First-principles data

We ran DFT-r2SCAN on Ru4 Ti1 Y3 (P4/mmm) and found that its resistivity ρ at 300 K is 8.5 μΩ cm. We ran DFT-PBEsol on C1 N5 Zr6 (P-3m1) and found that its resistivity ρ at 300 K is 14.7 μΩ cm. We ran DFT-r2SCAN on Rh2 Zr1 (P6₃/mmc) and found that its resistivity ρ at 300 K is 28.4 μΩ cm. We ran DFT-PBEsol on La3 N2 S1 (P-3m1) and found that its resistivity ρ at 300 K is 33.1 μΩ cm. We ran DFT-r2SCAN on Cu1 Hf1 Zn2 (F-43m) and found that its resistivity ρ at 300 K is 16.7 μΩ cm. We ran DFT-PBEsol on B1 Mg2 (R-3m) and found that its resistivity ρ at 300 K is 6.8 μΩ cm. We ran DFT-PBEsol on Al5 Ru1 (I4/mcm) and found that its resistivity ρ at 300 K is 42.0 μΩ cm. We ran DFT-PBEsol on Ga1 Hf2 Si3 (R-3m) and found that its resistivity ρ at 300 K is 45.4 μΩ cm. We ran DFT-r2SCAN on Ta2 Ti2 W3 (R-3m) and found that its resistivity ρ at 300 K is 33.8 μΩ cm. We ran DFT-r2SCAN on hexagonal VB₂ and found that its resistivity ρ at 300 K is 8.0 μΩ cm. Experiment gives VB2 (P6/mmm) a resistivity of 16 μΩ cm. We ran DFT-r2SCAN on Ir1 Ta7 (Pm-3) and found that its resistivity ρ at 300 K is 53.8 μΩ cm. When Au1 Ir3 Sr2 (R-3m) is calculated with DFT-PBEsol (remark: doubtful), the resistivity ρ at 300 K is 136.7 μΩ cm. When Ag1 Cd1 (P4/mmm) is calculated with DFT-PBEsol, the resistivity ρ at 300 K is 3.7 μΩ cm. As measured, Ag1 Cd1 (Pm-3m) has a resistivity of 6.6 μΩ cm (298 K). We ran DFT-r2SCAN on Mo2 Ru1 Ti1 (Immm) and found that its resistivity ρ at 300 K is 10.3 μΩ cm. When Ag2 Al1 Zn5 (I4/mmm) is calculated with DFT-PBEsol, the resistivity ρ at 300 K is 7.9 μΩ cm. When Nb3 W5 (Im-3m) is calculated with DFT-PBEsol, the resistivity ρ at 300 K is 3.7 μΩ cm. When Cu1 Pd1 Rh1 Sc1 (Pmmm) is calculated with DFT-PBEsol, the resistivity ρ at 300 K is 14.3 μΩ cm. We ran DFT-r2SCAN on Al3 Ni2 Ru1 (P4/mmm) and found that its resistivity ρ at 300 K is 9.0 μΩ cm. When C2 Hf4 S1 Si1 (P-6m2) is calculated with DFT-r2SCAN, the resistivity ρ at 300 K is 53.5 μΩ cm. When Al5 Cu1 (P-3m1) (cell parameters taken from AgAl₅) is calculated with DFT-PBEsol, the resistivity ρ at 300 K is 7.9 μΩ cm. We ran DFT-r2SCAN on La1 Rh2 Zn4 (I4/mmm) and found that its resistivity ρ at 300 K is 30.5 μΩ cm. When Au1 Cu1 Ga1 La1 (R3m) is calculated with DFT-r2SCAN, the resistivity ρ at 300 K is 60.1 μΩ cm. We ran DFT-PBEsol on Nb1 Si2 Zr1 (P2₁/m) and found that its resistivity ρ at 300 K is 33.0 μΩ cm. We ran DFT-r2SCAN on Mo4 V1 (R-3m) and found that its resistivity ρ at 300 K is 5.5 μΩ cm. When Mg2Y (Fd-3m) is calculated with DFT-r2SCAN, the resistivity ρ at 300 K is 37.5 μΩ cm. We ran DFT-PBEsol on AlPdNiIn (F-43m) (remark: doubtful: two programs disagree under PBEsol) and found that its resistivity ρ at 300 K is 12.4 μΩ cm. When ZnZr3N4 (I4/mmm) (on the lattice of MgZr3N4) is calculated with DFT-PBEsol, the resistivity ρ at 300 K is 26.0 μΩ cm. We ran DFT-PBEsol on Ag2 B1 Pt6 (Fm-3m) and found that its resistivity ρ at 300 K is 18.0 μΩ cm. We ran DFT-r2SCAN on In1 O1 Sc3 (Pm-3m) and found that its resistivity ρ at 300 K is 33.0 μΩ cm. When Ag1 Au1 Zr2 (Pmm2) (cell parameters taken from Zr₂AuZn) is calculated with DFT-PBEsol, the resistivity ρ at 300 K is 37.9 μΩ cm. When Al1 As1 Ga1 N1 (R3m) (under +2.4% shear between [0001] and [11-20]) is calculated with DFT-r2SCAN (remark: doubtful), the resistivity ρ at 300 K is 72.5 μΩ cm. When C2 N3 Ta2 W3 (P3m1) is calculated with DFT-PBEsol, the resistivity ρ at 300 K is 32.2 μΩ cm.